Simulation summary

formula & symmetry & method & remark & energy of mixing from BaMgPb and BaMgGe in the P4/nmm structure [meV/atom] \\
\hline
Ba2Mg2PbGe & Imma & rSCAN & doubtful: it includes the strain energy of another functional's geometry & 17.31 \\